First-principles data

thorium dioxide (ThO2) in Fm-3m, cubic / the RPA on a surface (on PBE's orbitals, with r²SCAN+rVV10's relaxation) / surface energy in the random phase approximation: 1.07 J/m²
antifluorite beryllium carbide / the RPA on a surface (on PBE's orbitals, with r²SCAN+rVV10's relaxation) / surface energy in the random phase approximation: 1.65 J/m²